{"compound": "Al4P2AsSb", "space_group": "R3m", "system": "antimony-site selenium, on 1 of 4 sublattice sites", "method": "DFT (r2SCAN)", "substitutional energy [eV]": -0.65}
{"compound": "Ge3Si3N8", "space_group": "Cc", "system": "germanium-site aluminum (site 1 of 3), on 1 of 6 sublattice sites", "method": "DFT (LDA)", "remark": "doubtful: it includes the strain energy of another functional's geometry", "substitutional energy [eV]": -1.03}
{"compound": "Na3BiO4", "space_group": "P2/c", "system": "sodium-site silver (site 3 of 3), on 1 of 12 sublattice sites", "method": "DFT (r2SCAN)", "substitutional energy [eV]": 2.99}
{"compound": "Si4GeSn3", "space_group": "P2", "system": "tin-site arsenic (next to 2 Si and 2 Sn), on 1 of 12 sublattice sites", "method": "DFT-PBE", "substitutional energy [eV]": -0.04}
{"compound": "MoSi4C5", "space_group": "P3m1", "system": "Sb substituting for Si (site 4 of 4), 1 in 16", "method": "revTPSS", "remark": "doubtful: it includes the strain energy of another functional's geometry", "substitutional energy [eV]": 2.97}
{"compound": "TaWCo6", "space_group": "P4/mmm", "system": "tungsten-site niobium, on 1 of 4 sublattice sites", "method": "SevenNet-l3i5 (machine-learned potential)", "substitutional energy [eV]": -0.49}
{"compound": "Ba2HfZrO6", "space_group": "P4/mmm", "system": "Nb substituting for Hf, 1 in 4", "method": "DFT (r2SCAN)", "remark": "doubtful", "substitutional energy [eV]": 3.23}
{"compound": "hexagonal tungsten carbide", "system": "carbon-site selenium, -3% (0001) epitaxial strain, dopant fraction 1/18", "method": "DFT (LDA)", "remark": "doubtful: it includes the strain energy of another functional's geometry", "substitutional energy [eV]": 4.88}
{"compound": "NaInS2", "space_group": "R-3m", "system": "sulfur-site selenium, on 1 of 14 sublattice sites", "method": "DFT (r2SCAN)", "remark": "doubtful: it includes the strain energy of another functional's geometry", "substitutional energy [eV]": 0.26}
{"compound": "β-hafnium nitride iodide", "system": "hafnium-site yttrium, on 1 of 8 sublattice sites", "method": "r²SCAN+D3(BJ)", "substitutional energy [eV]": 0.46}
{"compound": "In2Ga3AlSbAs5", "space_group": "Cm", "system": "indium-site cadmium (next to 2 As and 2 Sb), on 1 of 6 sublattice sites", "method": "MACE-MPA-0+D3(BJ) (machine-learned potential)", "substitutional energy [eV]": 0.24}
{"compound": "Si3Ge2Sn", "space_group": "P3m1", "system": "silicon-site aluminum (next to 3 Si and 1 Sn), on 1 of 12 sublattice sites", "method": "DFT (r2SCAN)", "remark": "doubtful: it includes the strain energy of another functional's geometry", "substitutional energy [eV]": -0.04}
{"compound": "WMoSe4", "space_group": "P-3m1", "system": "selenium-site antimony (site 2 of 4), on 1 of 24 sublattice sites", "method": "MACE-MPA-0+D3(BJ) (machine-learned potential)", "substitutional energy [eV]": 1.77}
{"compound": "Sn5S2Se3", "space_group": "C2/m", "system": "sulfur-site arsenic, on 1 of 6 sublattice sites", "method": "PW91", "substitutional energy [eV]": 1.00}
{"compound": "Cs4ZnCl6", "space_group": "Im-3m", "system": "chlorine-site bromine, on 1 of 18 sublattice sites", "method": "SevenNet-l3i5+D3(BJ) (machine-learned potential)", "substitutional energy [eV]": 0.18}
{"compound": "Mg2GeSiN4", "space_group": "Pc", "system": "nitrogen-site carbon (site 2 of 4), on 1 of 16 sublattice sites", "method": "MACE-MPA-0 (machine-learned potential)", "substitutional energy [eV]": 2.99}
{"compound": "CsCl-type CuPd", "system": "copper-site silver, on 1 of 16 sublattice sites", "method": "MACE-MPA-0 (machine-learned potential)", "substitutional energy [eV]": 0.50}
{"compound": "TaWMo2Se8", "space_group": "P3m1", "system": "selenium-site antimony (site 5 of 8), on 1 of 24 sublattice sites", "method": "PBE+D3(BJ)", "substitutional energy [eV]": 1.89}
{"compound": "LiZnPS4", "space_group": "I-4", "system": "Sn substituting for P, 1 in 5", "method": "DFT-PBEsol", "substitutional energy [eV]": 1.43}
{"compound": "Pt4GeSi", "space_group": "C2/m", "system": "In substituting for Si, 1 in 4", "method": "DFT-PBE", "remark": "doubtful", "substitutional energy [eV]": 1.75}
{"compound": "NaSrAs", "space_group": "P-62m", "system": "arsenic-site tellurium (next to 6 Na and 3 Sr), on 1 of 9 sublattice sites", "method": "PET-OMat-S (machine-learned potential)", "substitutional energy [eV]": -0.47}
{"compound": "GaAlAs2", "space_group": "P1", "system": "arsenic-site silicon (site 4 of 4), on 1 of 16 sublattice sites", "method": "optB88-vdW", "remark": "doubtful: it includes the strain energy of another functional's geometry", "substitutional energy [eV]": 1.67}
{"compound": "CrC", "space_group": "Fm-3m", "system": "Nb substituting for Cr, 1 in 16", "method": "DFT-PBE", "substitutional energy [eV]": -0.75}
{"compound": "CdCl2", "space_group": "P-4m2", "system": "In substituting for Cd, 1 in 8", "method": "PBEsol+D3(BJ)", "remark": "doubtful: it includes the strain energy of another functional's geometry", "substitutional energy [eV]": 0.93}
{"compound": "LiAgF2", "space_group": "I-42d", "system": "lithium-site cadmium, on 1 of 8 sublattice sites", "method": "DFT-PBE", "substitutional energy [eV]": 2.89}
{"compound": "As4P", "space_group": "Cm", "system": "arsenic-site germanium (site 3 of 8), on 1 of 24 sublattice sites", "method": "PBEsol+D3(BJ)", "remark": "doubtful: it includes the strain energy of another functional's geometry", "substitutional energy [eV]": -0.02}
{"compound": "CaNiZnP2", "space_group": "I-4m2", "system": "nickel-site silver, on 1 of 5 sublattice sites", "method": "DFT-PBE", "remark": "doubtful: it includes the strain energy of another functional's geometry", "substitutional energy [eV]": 0.90}
{"compound": "Mg3Zn5O8", "space_group": "Pm", "system": "magnesium-site lanthanum (site 2 of 3), on 1 of 6 sublattice sites", "method": "DFT-PBEsol", "substitutional energy [eV]": -0.06}
{"compound": "Bi3SbSe3Te3", "system": "selenium-site arsenic (next to 3 Bi) in a sheet, on 1 of 6 sublattice sites", "method": "DFT-PBE", "substitutional energy [eV]": 1.49}
{"compound": "rutile-type silicon dioxide", "system": "silicon-site aluminum, on 1 of 8 sublattice sites", "method": "DFT (LDA)", "remark": "doubtful: it includes the strain energy of another functional's geometry", "substitutional energy [eV]": 1.20}
{"compound": "Li4Ag2PbBi", "space_group": "R3m", "system": "lithium-site aluminum (next to 4 Ag and 4 Li), on 1 of 16 sublattice sites", "method": "PET-OMAD-S (machine-learned potential)", "substitutional energy [eV]": 1.02}
{"compound": "Sn3Se2Te", "space_group": "P-3m1", "system": "tellurium-site antimony, on 1 of 4 sublattice sites", "method": "DFT (LDA)", "substitutional energy [eV]": 0.69}